Simulation summary

With r²SCAN, we obtain for the (201) surface of W2MnB2 (P4/mbm) a surface energy of 3.14 J/m².

Calculations on YZr2Sn (No. 123) with r²SCAN yield a density of 6.73 g/cm³, an energy above competing phases of 215 meV/atom, a cohesive energy of 5.02 eV/atom and a states at Fermi level of 0.77 per eV per atom.

With r2SCAN+rVV10, we obtain for the (210) surface plane of Zr2N (No. 136) a surface energy of 2.27 J/m².

Calculations on AgPdZr2F11 (No. 12) with r²SCAN yield a formation energy of -3.13 eV per atom.

With r²SCAN, we obtain for β-Au7Ga2 a magnetic moment of 0.00 μB per atom.

With r2SCAN+rVV10, we obtain for the (110) surface plane of Cu2ZnIn2S5 (No. 122) an ionization energy of 5.28 eV.

With r2SCANh, we obtain for ordered Mg0.0625Zn0.9375O (No. 8) a magnetic moment of 0.00 μB per atom.

With DD-RSH-CAM, we obtain for calcite-type ScBO3 (R-3c) a calculated band gap of 8.38 eV.